DFT results

Q: What does DFT (r2SCAN) give for a largely disordered Al gate on a-Al2O3, interfacial oxygen 7 nm⁻² (remark: a learned potential made the glass; this method failed its lab check)?
A: The WF_eff is 3.436 eV.

Task: estimate the DFT (r2SCAN) result for a crystalline Hf3VC4 gate on a-ZrO2 (remark: a learned potential made the glass; this method failed its lab check).
Answer: WF_eff 4.149 eV

Q: What does DFT (r2SCAN) give for a Nb3Si gate on a-HfSiO4 (remark: a learned potential made the glass; this method failed a lab check: effective work function on HfO₂)?
A: The WF_eff is 4.293 eV.

Task: estimate the DFT (r2SCAN) result for a crystalline WZrN2 gate on a-ZrO2, interfacial oxygen 4.5 nm⁻² (remark: a learned potential made the glass; this method failed its lab check).
Answer: WF_eff 4.043 eV

Q: What does DFT (r2SCAN) give for Be3Ta on amorphous HfO2 (remark: a learned potential made the glass; this method failed a lab check: effective work function on HfO₂)?
A: The WF_eff is 3.610 eV.

Task: estimate the DFT (r2SCAN) result for a Ta3Al gate on a-ZrO2 (remark: a learned potential made the glass; this method failed a lab check: effective work function on HfO₂).
Answer: WF_eff 3.853 eV

Task: estimate the DFT (r2SCAN) result for a largely disordered CaTi gate on a-Al2O3, interfacial oxygen 2 nm⁻² (remark: a learned potential made the glass; this method failed its lab check).
Answer: WF_eff 3.467 eV

Q: What does DFT (r2SCAN) give for a crystalline Ti3Mg gate on a-Al2O3 (remark: a learned potential made the glass; this method failed its lab check)?
A: The WF_eff is 3.524 eV.

Q: What does DFT (r2SCAN) give for Nb3Pt on amorphous SiO2 (remark: a learned potential made the glass)?
A: The WF_eff is 4.119 eV and the vacuum work function of the separated metal slab is 3.970 eV.

Task: estimate the DFT (r2SCAN) result for a crystalline Ru gate on a-HfO2, interfacial oxygen 7 nm⁻² (remark: a learned potential made the glass; this method failed its lab check).
Answer: WF_eff 5.435 eV

Q: What does DFT (r2SCAN) give for a MoOs gate on a-Al2O3 (remark: a learned potential made the glass; this method failed a lab check: effective work function on HfO₂)?
A: The WF_eff is 4.189 eV.

Q: What does DFT (r2SCAN) give for a largely disordered AgMg gate on a-HfO2, interfacial oxygen 7 nm⁻² (remark: a learned potential made the glass; this method failed its lab check)?
A: The WF_eff is 3.868 eV.

Task: estimate the DFT (r2SCAN) result for a Hf3W gate on a-ZrO2 (remark: a learned potential made the glass; this method failed a lab check: effective work function on HfO₂).
Answer: WF_eff 3.738 eV

Q: What does DFT (r2SCAN) give for a Hf3La gate on a-Al2O3 (remark: a learned potential made the glass; this method failed a lab check: effective work function on HfO₂)?
A: The WF_eff is 3.434 eV.

Task: estimate the DFT (r2SCAN) result for a crystalline Ta3HfN4 gate on a-Al2O3, interfacial oxygen 4.5 nm⁻² (remark: a learned potential made the glass; this method failed its lab check).
Answer: WF_eff 4.841 eV

Task: estimate the DFT (r2SCAN) result for a Ru3Fe gate on a-Al2O3 (remark: a learned potential made the glass; this method failed a lab check: effective work function on HfO₂).
Answer: WF_eff 4.458 eV

Q: What does DFT (r2SCAN) give for a largely disordered BaHf gate on a-ZrO2, interfacial oxygen 2 nm⁻² (remark: a learned potential made the glass; this method failed its lab check)?
A: The WF_eff is 3.471 eV.

Task: estimate the DFT (r2SCAN) result for Al3Co on amorphous HfO2 (remark: a learned potential made the glass; this method failed a lab check: effective work function on HfO₂).
Answer: WF_eff 3.395 eV

Task: estimate the DFT (r2SCAN) result for a CdZr gate on a-Al2O3 (remark: a learned potential made the glass; this method failed a lab check: effective work function on HfO₂).
Answer: WF_eff 3.810 eV

Task: estimate the DFT (r2SCAN) result for a RhW gate on a-SiO2 (remark: a learned potential made the glass).
Answer: WF_eff 4.357 eV, vacuum work function of the separated metal slab 4.451 eV and work of separation with slabs frozen at the interface geometry 0.924 J m⁻²

Task: estimate the DFT (r2SCAN) result for crystalline Ni3Al on amorphous HfSiO4 (remark: a learned potential made the glass; this method failed its lab check).
Answer: WF_eff 4.778 eV

Q: What does DFT (r2SCAN) give for an IrPt gate on a-SiO2 (remark: a learned potential made the glass)?
A: The WF_eff is 5.030 eV, the vacuum work function of the separated metal slab is 5.366 eV and the work of separation with slabs frozen at the interface geometry is 0.358 J m⁻².

Task: estimate the DFT (r2SCAN) result for a crystalline NbWC2 gate on a-ZrO2, interfacial oxygen 7 nm⁻² (remark: a learned potential made the glass; this method failed its lab check).
Answer: WF_eff 4.180 eV

Task: estimate the DFT (r2SCAN) result for In3Al on amorphous SiO2 (remark: a learned potential made the glass).
Answer: WF_eff 3.943 eV, vacuum work function of the separated metal slab 4.030 eV and work of separation with slabs frozen at the interface geometry 0.073 J m⁻²

Task: estimate the DFT (r2SCAN) result for a crystalline Zr3Nb gate on a-ZrO2, interfacial oxygen 4.5 nm⁻² (remark: a learned potential made the glass; this method failed its lab check).
Answer: WF_eff 3.542 eV

Task: estimate the DFT (r2SCAN) result for a Re gate on a-ZrO2 (remark: a learned potential made the glass; this method failed a lab check: effective work function on HfO₂).
Answer: WF_eff 4.297 eV

Q: What does DFT (r2SCAN) give for crystalline Nb3TiN4 on amorphous Al2O3 with 7 O/nm² between them (remark: a learned potential made the glass; this method failed its lab check)?
A: The WF_eff is 5.984 eV.

Task: estimate the DFT (r2SCAN) result for a crystalline Nb3VC4 gate on a-Al2O3, interfacial oxygen 4.5 nm⁻² (remark: a learned potential made the glass; this method failed its lab check).
Answer: WF_eff 4.262 eV